DFT results

monoclinic Ca3Ge4Pd2 in C2/m | DFT-r2SCAN | per-atom electron population of the occupied Pd(4d) states: 9.4 | centroid of the occupied Pd 4d PDOS (E_F = 0): -3.44 eV | per-atom electron population of the occupied Ge(4s) states: 1.6 | centroid of the occupied Ge 4s PDOS (E_F = 0): -8.47 eV | per-atom electron population of the occupied Ge(4p) states: 3.3 | centroid of the occupied Ge 4p PDOS (E_F = 0): -2.64 eV
monoclinic Br12Ca5Sr in C2/m | r2SCAN+rVV10 | average atomic basin volume of strontium from Bader analysis: 19.2 Å^3 | average atomic basin volume of calcium from Bader analysis: 13.8 Å^3 | average atomic basin volume of bromine from Bader analysis: 41.4 Å^3
cubic CdGd4Ir in F-43m | DFT-r2SCAN | DOS at the Fermi level: 0.52 per eV per atom
tetragonal Ir4RhTi5 in P4/mmm | DFT-r2SCAN | average imaginary part of the interband relative permittivity (800–2500 nm): 15
Mg2Co3Ge in R-3m | DFT-r2SCAN | calculated band-gap energy: 0.00 eV
hexagonal AuCdLa in P-62m | DFT-r2SCAN | modulus of rigidity (G): 22.8 GPa | modulus of elasticity: 62.1 GPa | lateral contraction ratio ν: 0.36 | crystal density: 9.84 g/cc | incompressibility K: 73.6 GPa | universal anisotropic index: 0.78
orthorhombic Ag2F2O6Se2Zr in Cmce | DFT-r2SCAN | mean atoms-in-molecules (AIM) charge on Ag: 0.71 e | mean atoms-in-molecules (AIM) charge on Zr: 2.81 e | mean atoms-in-molecules (AIM) charge on Se: 2.08 e | mean atoms-in-molecules (AIM) charge on O: -1.14 e | mean atoms-in-molecules (AIM) charge on F: -0.77 e
HfPt2Zn in I4/mmm | DFT-r2SCAN | σ_abs/V for a small spherical nanoparticle in water at λ = 400–700 nm: 11 μm²/μm³ | σ_abs/V for a small spherical nanoparticle in water at λ = 700–1350 nm: 4.1 μm²/μm³
tetragonal NdO2PrSb2Zn2 in P4mm | DFT-r2SCAN | hole effective mass in the ab plane: 0.25 mₑ | m_h* along c: 2.1 mₑ
cubic CdF3Rb in Pm-3m | r2SCAN + spin-orbit coupling | r2SCAN band gap with spin-orbit coupling: 3.95 eV
cubic Cs2F6KRu in Fm-3m | DFT-r2SCAN | local magnetic moment on Ru: 0.64 μB
monoclinic Ca2CrO6Ru in P2_1/c | DFT-HSE06 | calculated minimum vertical gap between the valence and conduction bands: 1.96 eV
rhombohedral RhS6Sc3 in R-3 | DFT-r2SCAN | bulk modulus: 76 GPa
trigonal Ag4Mg3Sc2 in P-3m1 | DFT-r2SCAN | spectral reflectance R(λ) at 450 nm: 42 % | spectral reflectance R(λ) at 550 nm: 50 % | spectral reflectance R(λ) at 633 nm: 61 % | spectral reflectance R(λ) at 650 nm: 62 %
monoclinic CLa in C2/m | DFT-r2SCAN | optical dielectric constant (real part, 633 nm): -0.53 | imaginary part of the dielectric constant at a wavelength of 633 nm: 10
monoclinic Cu4O12P3 in C2/c | DFT-r2SCAN | Cu 3d PDOS at E_F (states/eV/Cu atom): 0.67 | P 3p PDOS at E_F (states/eV/P atom): 0.010 | O 2p PDOS at E_F (states/eV/O atom): 0.14
tetragonal AgPd3Sb4Sr2 in P-4m2 | DFT-r2SCAN | mean atoms-in-molecules (AIM) charge on Sr: 1.45 e | mean atoms-in-molecules (AIM) charge on Pd: -0.68 e | mean atoms-in-molecules (AIM) charge on Ag: -0.22 e | mean atoms-in-molecules (AIM) charge on Sb: -0.16 e
monoclinic LiO6Pu2Rb3 in C2/m | DFT-r2SCAN | E_form: -2.52 eV atom⁻¹
orthorhombic HKO6PV in Pbca | DFT-r2SCAN | average atomic basin volume of potassium from Bader analysis: 19.9 Å^3 | average atomic basin volume of vanadium from Bader analysis: 6.9 Å^3 | average atomic basin volume of hydrogen from Bader analysis: 1.3 Å^3 | average atomic basin volume of phosphorus from Bader analysis: 2.8 Å^3 | average atomic basin volume of oxygen from Bader analysis: 16.5 Å^3
tetragonal Ru4Ti3Zn in P4/mmm | DFT-r2SCAN | Ti 3d PDOS at E_F (states/eV/Ti atom): 0.37 | Ru 4d PDOS at E_F (states/eV/Ru atom): 0.42 | Zn 3d PDOS at E_F (states/eV/Zn atom): 0.034
orthorhombic SiTi2Zr in Cmcm | DFT-r2SCAN | product of resistivity and electron mean free path along the least favourable axis: 31.4 ×10⁻¹⁶ Ω m²
tetragonal Br2Cl4Cs2Ru in I4/mmm | r2SCAN+rVV10 | hole effective mass in the ab plane: 6.4 mₑ | m_h* along c: 4.8 mₑ
monoclinic Cu4Dy4K2Se9 in C2/m | DFT-r2SCAN | m_e* along b: 0.27 mₑ | effective electron mass in the a direction: 1.0 mₑ
monoclinic AgAs2NaO6 in C2/c | DFT-r2SCAN | E_form: -1.29 eV atom⁻¹
TlSnPS4 in Pna21 | r2SCAN+rVV10 | mean atomic volume: 24.6 A^3/atom
orthorhombic Cl7NaSr3 in Cmcm | r2SCAN+rVV10 shifted to the HSE06 gap | photon energy at which the direct absorption coefficient reaches 1 μm⁻¹: 6.31 eV | calculated blueshift of the absorption onset from the bandgap: 0.28 eV | photon energy at which the direct absorption coefficient reaches 10 μm⁻¹: 7.48 eV | direct contribution to the absorption coefficient at 589 nm: 0.00 per μm | theoretical maximum power conversion efficiency of a 0.5 μm thick solar cell from direct absorption: 0.0 %
monoclinic FMn4O7 in Cc | r2SCAN+U | local magnetic moment on F: 0.03 μB
monoclinic NaRb2Te4U in P2/m | DFT-HSE06 | calculated minimum vertical gap between the valence and conduction bands: 1.06 eV
tetragonal GaLa2P3Pt4 in P-4m2 | DFT-r2SCAN | mean atomic volume: 18.2 A^3/atom
orthorhombic AsMnNb in Pnma | DFT-r2SCAN | E_form: -0.53 eV atom⁻¹
tetragonal Ir2MgV in P4/mmm | DFT-r2SCAN | bulk modulus: 190 GPa
triclinic O6ScTi2V in P1 | r2SCAN+U | m_e* at 17° from the (010) plane normal: 4.9 mₑ | electron effective mass in a direction tilted 28 degrees from the a axis: 5.4 mₑ | electron effective mass at 17° from the c axis: 10 mₑ